Simulation summary

CHCHCH adsorbed on Pt(111) by rev-vdW-DF2 (remark: this method missed its lab check) -> reaction energy of formation from gaseous CH₄ and gaseous H₂ 2.82 eV
a Si vacancy near the interface of SiO2 on Si0.75Ge0.25(110) strained to Si, 8.7 Å into the Si0.75Ge0.25 from interface 1, at a site bonded to 4 Si, Fermi level at the VBM of Si0.75Ge0.25, against Si by HSE (remark: one site in one model; a nearby site is lower; a lower state of another sort isn't counted; not checked against measurements) -> formation energy of the defect with charge q = +2 4.56 eV, formation energy of the defect with charge q = 0 3.96 eV, formation energy of the defect with charge q = -1 4.48 eV, formation energy of the defect with charge q = -2 5.06 eV
SiH₂I/CoSi(100) adsorption system (Co/Si-terminated, 4.3 PF₃/nm² preadsorbed), cell cross-section 1.17 nm^2 by optB88-vdW//rev-vdW-DF2 (remark: the same calculation in rev-vdW-DF2 missed its lab check on clean surfaces) -> formation energy referenced to gas-phase SiH₄, HI and H₂ -1.61 eV, E_ads − E_ads(clean surface), positive if weaker 0.93 eV
NH₂ on PF₃-precovered Mo(110) (3.6 PF₃/nm²), cell cross-section 1.12 nm^2 by optB88-vdW//rev-vdW-DF2 (remark: the same calculation in rev-vdW-DF2 missed its lab check on clean surfaces) -> reaction energy of formation from gaseous NH₃ and gaseous H₂ -1.43 eV, E_ads − E_ads(clean surface), positive if weaker -0.17 eV
interstitial O near the interface of amorphous Al2O3 on amorphous InGa3Zn2O8, 0.2 Å into the amorphous InGa3Zn2O8 from interface 1, bonded to 1 O at charge +2, bonded to 2 Ga + 2 Zn at charge -2, Fermi level at the VBM of amorphous InGa3Zn2O8, against O2 molecules by HSE (remark: one site in one model; its depth differs with its charge; not checked against measurements) -> formation energy of the defect with charge q = -1 3.13 eV, formation energy of the defect with charge q = -2 4.84 eV
SiH₂I adsorbed on the PF₃-precovered Si-terminated CoSi₂(111) surface (1.8 PF₃/nm²), cell cross-section 1.12 nm^2 by optB88-vdW//rev-vdW-DF2 (remark: the same calculation in rev-vdW-DF2 missed its lab check on clean surfaces) -> formation energy referenced to gas-phase SiH₄, HI and H₂ -1.76 eV, E_ads − E_ads(clean surface), positive if weaker 0.01 eV
adsorbed N(CH₃)₂ on the Si-terminated (101̄2) surface of TaSi₂ at a preadsorbed Si coverage of 11.8 atoms nm⁻², cell cross-section 1.53 nm^2 by rev-vdW-DF2 (remark: this method missed its lab check on clean surfaces) -> formation energy referenced to gas-phase CH₄, NH₃ and H₂ 0.75 eV, E_ads − E_ads(clean surface), positive if weaker 0.15 eV
SiH₃ adsorbed on Ni/Si-terminated NiSi(111) precovered with 1.9 (EtCp) per nm², cell cross-section 1.54 nm^2 by rev-vdW-DF2 (remark: this method missed its lab check on clean surfaces) -> reaction energy of formation from gaseous SiH₄ and gaseous H₂ -0.86 eV
substitutional F on the O site in amorphous Ga-Zn-O (Ga:Zn = 5:1), mean over sites, Fermi level at the conduction band minimum, against ½F₂ and ½O₂ by HSE06 (relaxed in HSE06) (remark: a learned potential made the glass; not checked against measurements) -> formation energy at charge +1 0.14 eV, formation energy at charge -1 0.25 eV
interstitial Zn near the interface of amorphous SiO2 on amorphous InGaZnO4 (model 2), 0.7 Å into the amorphous SiO2 from interface 1, bonded to 4 O at charge +2, bonded to 4 O at charge 0, Fermi level at the VBM of amorphous InGaZnO4, against hcp Zn by HSE (remark: one site in one model; includes a wider rearrangement of the stack; a hybrid's energy for a metal is a doubtful reference; not checked against measurements) -> formation energy of the defect with charge q = +2 -5.44 eV, formation energy of the defect with charge q = 0 -0.14 eV
atomic H on Al(CH₃)-precovered (4.0 nm⁻²) Al/Rh-terminated RhAl(110), cell cross-section 1.01 nm^2 by optB88-vdW//rev-vdW-DF2 (remark: the same calculation in rev-vdW-DF2 missed its lab check on clean surfaces) -> energy of formation from H₂(g) -0.32 eV, E_ads − E_ads(clean surface), positive if weaker 0.11 eV
cyclo-C(CH₂CH₂)CHCHCHCH_ads at the Ir(100) surface by rev-vdW-DF2 (remark: this method missed its lab check) -> reaction energy of formation from gaseous CH₄ and gaseous H₂ 4.04 eV
germanium vacancy close to the Ge(001)/SiO₂ interface, Ge region, 3.4 Å from interface no. 1, 4 Ge in the site's first coordination shell, εF at the Ge valence band top, atoms exchanged with elemental Ge by HSE (remark: one site in one model; not checked against measurements) -> formation energy of the defect with charge q = -4 5.21 eV
atomic H adsorbed on Al/Ni-terminated NiAl(110) precovered with 2.4 dmap per nm², 1.64 nm² cell, dmap: 1-dimethylamino-2-propoxide by rev-vdW-DF2 (remark: this method missed its lab check on clean surfaces; the layer rearranges into a lower form than its reference) -> energy of formation from H₂(g) -0.34 eV
a-Y₂O₃/a-SiO₂ interface with a nearby oxygen vacancy, 2.7 Å from interface 1 on the amorphous Y₂O₃ side, bonded to 4 Y atoms, EF at the valence-band top of amorphous Y₂O₃, relative to molecular O₂ by r²SCAN (remark: one site in one model; a nearby site is lower; a lower state of another sort isn't counted; not checked against measurements) -> formation energy of the defect with charge q = +1 3.68 eV
adsorbed CH₂OH on chd-precovered (1.9 nm⁻²) Ru(0001), 1.59 nm² cell, chd: 1,3-cyclohexadiene by optB88-vdW//rev-vdW-DF2 (remark: the same calculation in rev-vdW-DF2 missed its lab check on clean surfaces) -> formation energy referenced to gas-phase CH₄, H₂O and H₂ 0.97 eV
interstitial C near the interface of nitrided SiO2 on the polar faces of 4H-SiC, 5.4 Å into the 4H-SiC from interface 2, the C face, (000-1), of 4H-SiC against nitrided SiO2, bonded to 1 C + 2 Si at charge +2, bonded to 4 Si at charge -2, Fermi level at the VBM of 4H-SiC, against graphite by HISS (remark: one site in one model; not checked against measurements) -> formation energy of the defect with charge q = +2 3.86 eV, formation energy of the defect with charge q = +1 4.74 eV, formation energy of the defect with charge q = 0 6.41 eV, formation energy of the defect with charge q = -1 9.58 eV
O vacancy in the interfacial region of orthorhombic Hf₀.₅Zr₀.₅O₂(100) on amorphous Al₂O₃, 1.0 Å into the amorphous Al2O3 from interface 2, at a site bonded to 2 Al + 1 Zr, Fermi level at the VBM of orthorhombic Hf0.5Zr0.5O2, against O2 molecules by HISS (remark: one site in one model; not checked against measurements) -> formation energy of the defect with charge q = +1 2.32 eV, formation energy of the defect with charge q = 0 6.82 eV
interstitial H near the interface of SiO2 on GaN(1-100), 0.1 Å into the amorphous SiO2 from interface 1, bonded to 1 O at charge +1, bonded to 1 Si at charge -1, Fermi level at the VBM of GaN, against H2 molecules by HISS (remark: one site in one model; not checked against measurements) -> formation energy of the defect with charge q = -1 3.43 eV
nitrogen interstitial close to the SiO₂/Si₃N₄ interface, 1.2 Å from interface 1 in a-SiO₂, bonded to 1 N for q = +3 and to 3 Si for q = -3, EF at the VBM of a-Si₃N₄, relative to N₂ molecules by r²SCAN (remark: one site in one model; includes a wider rearrangement of the stack; the defect moves or rebonds away from this site; not checked against measurements) -> formation energy of the defect with charge q = -2 6.31 eV
CH₃CH₂CHC/Rh(100) by RPBE//rev-vdW-DF2 (remark: the same calculation in rev-vdW-DF2 missed its lab check) -> reaction energy of formation from gaseous CH₄ and gaseous H₂ 3.73 eV
nitrogen on the oxygen site near the interface of a-Al₂O₃ on a-InGaZnO₄, 6.6 Å into the amorphous InGaZnO4 from interface 2, at a site bonded to 2 Ga + 1 In + 1 Zn, Fermi level at the VBM of amorphous InGaZnO4, against N2 molecules and O2 molecules by r²SCAN (remark: one site in one model; includes a wider rearrangement of the stack; not checked against measurements) -> formation energy of the defect with charge q = -1 5.10 eV
Al(CH3CH(CH2)CH3)2Cp adsorbed on Al/Cu-terminated θ-CuAl2(101) by optB88-vdW//rev-vdW-DF2 (remark: the same calculation in rev-vdW-DF2 missed its lab check) -> ΔEf (reference: Al(CH₃CH(CH₂)CH₃)2Cp gas) -1.57 eV, formation energy relative to Al(s), CH₄(g) and H₂(g) 9.09 eV
self-trapped holes (a peroxide at charge +2) in amorphous In-Zn oxide (In:Zn = 5:1), within a few Å of an O site at the VBM, originally bonded to In (2.16 Å), In (2.16 Å), In (2.25 Å), In (2.49 Å), EF at the CBM, against the perfect film by DD-PBE0 (remark: a learned potential made the glass; not checked against measurements, and a related check on crystals missed; a single hole may be bound too weakly; one site in one model) -> formation energy at charge +1 1.63 eV
interstitial O₂ in a-InGaZnO with In:Ga:Zn = 2:1:3, for EF at the CB minimum and a reservoir of O₂ gas, at the edge of a void where it settles at charge 0 as triplet O₂, one O having zero metal coordination and its partner attached to Zn at 2.39 Å by HISS (remark: a learned potential made the glass; not checked against measurements, and a related check on crystals missed; without dispersion; one site in one model) -> formation energy at charge -2 -0.90 eV
SiH3SiH2 adsorbed on Si-terminated Mo3Si(110) precovered with 5.9 O per nm², 1.35 nm² cell by RPBE//rev-vdW-DF2 (remark: the same calculation in rev-vdW-DF2 missed its lab check on clean surfaces; the layer rearranges into a higher form than its reference, and a lower one may exist; an adsorbate has partly split) -> reaction energy of formation from gaseous SiH₄ and gaseous H₂ -0.70 eV, E_ads − E_ads(clean surface), positive if weaker 0.37 eV
a-ZrO₂/a-Al₂O₃ interface with a nearby oxygen vacancy, interface 1, depth 1.9 Å into a-Al₂O₃, first shell of 3 Al, Fermi energy at the a-ZrO₂ VBM, molecular O₂ as reference by HSE (remark: one site in one model; not converged with the cell's size; a lower structure may be missing; not checked against measurements) -> formation energy of the defect with charge q = +2 -2.79 eV
SiH2Cl adsorbed on Si-terminated MnP-type RhSi(011) (axes b < a < c) precovered with 4.4 CH2CHCH2 per nm², 1.58 nm² cell by optB88-vdW//rev-vdW-DF2 (remark: the same calculation in rev-vdW-DF2 missed its lab check on clean surfaces; the layer rearranges into a higher form than its reference, and a lower one may exist) -> formation energy referenced to gas-phase SiH₄, HCl and H₂ -1.38 eV
CHCHC adsorbed on the Si/Ti termination of Ti₅Si₃(0001) by optB88-vdW//rev-vdW-DF2 (remark: the same calculation in rev-vdW-DF2 missed its lab check; the program warned about an electronic state) -> reaction energy of formation from gaseous CH₄ and gaseous H₂ 2.07 eV
Al(EtCp)Cl adsorbed on Al-terminated Ni2Al3(10-11) by r²SCAN+rVV10//rev-vdW-DF2 (remark: the same calculation in rev-vdW-DF2 missed its lab check) -> reaction energy to form it from solid aluminum and gaseous CH₄, HCl and H₂ 4.99 eV
O interstitial near the amorphous Al₂O₃/amorphous SiO₂ interface, 5.5 Å into the amorphous SiO2 from interface 1, bonded to 2 Si at charge +1, bonded to 2 Si at charge -2, Fermi level at the VBM of amorphous Al2O3, against O2 molecules by HISS (remark: one site in one model; includes a wider rearrangement of the stack; the defect moves or rebonds away from this site; its depth differs with its charge; not checked against measurements) -> formation energy of the defect with charge q = -1 4.04 eV
SiH₂CH₃ adsorbed on Si-terminated tetragonal WSi₂(112) precovered with 4.8 CH₃ per nm², cell cross-section 1.24 nm^2 by RPBE//rev-vdW-DF2 (remark: the same calculation in rev-vdW-DF2 missed its lab check on clean surfaces; the surface itself rearranges) -> formation energy referenced to gas-phase CH₄, SiH₄ and H₂ 1.21 eV